| crystal | space group | case | theory | result |
|---|---|---|---|---|
| Ga4BN5 | P-4m2 | - | HSE06 | computed least direct gap 3.56 eV |
| RhCu3H (rhodium copper hydride) | No. 123 | - | r2SCAN | bulk modulus 180 GPa |
| PbMnO3 (lead manganite) | No. 186 | - | r²SCAN+U | energy of formation -1.61 eV per atom |
| Bi3GeVMoO12 | No. 1 | - | r2SCAN | computed band gap 2.39 eV |
| Ca3Mg3In3Si3SbAs2 | P31m | - | r²SCANh | computed band gap 1.02 eV |
| Cs8Pb7HgBr24 (cesium lead mercury bromide) | No. 2 | - | r²SCAN+rVV10 | shear modulus 6 GPa; Young's modulus 18 GPa |
| (110)-oriented half-Heusler titanium cobalt antimonide surface | No. 216 | non-spin-polarized | r2SCAN | surface energy 1.92 J/m² |
| CaZnGeO4 | No. 62 | - | r2SCAN | net moment 0.00 μB per atom |